When the (311) Cr3Nb3N surface (Fd-3m) (without spin polarization) is calculated with GGA-PBEsol, the surface energy per unit area is 3.20 J/m².
We ran r2SCAN+rVV10 on orthorhombic indium vanadate and found that its depth of the hole polaron level is 1.17 eV and its self-trapping energy for holes is 0.281 eV.
We ran r²SCAN on the (021) surface of LuPdGa2 (Cmcm) and found that its surface energy per unit area is 1.49 J/m².
When ReTeSe (P-1) is calculated with r²SCAN, the enthalpy of formation is -0.30 eV/atom.
We ran r2SCAN+rVV10 on BaSr3Ti4O12 (P4/mmm) and found that its mean atomic volume is 12.0 Å3/atom.
We ran r²SCAN on Sr4Ge2O (P21/m) and found that its theoretical density is 3.99 g/cm^3, its formation energy with respect to competing phases is 147 meV atom⁻¹, its crystal binding energy relative to isolated atoms is 3.74 eV/atom and its D(E_F) is 0.11 per eV per atom.
When MgSb2Te4 (R-3m) is calculated with HSE, the calculated direct band gap is 0.77 eV and the bandgap calculated with spin–orbit coupling (SOC) is 0.46 eV.
When the (0001) Al3Zr7C9 surface (P63/mmc) is calculated with r²SCAN, the surface energy per unit area is 1.82 J/m².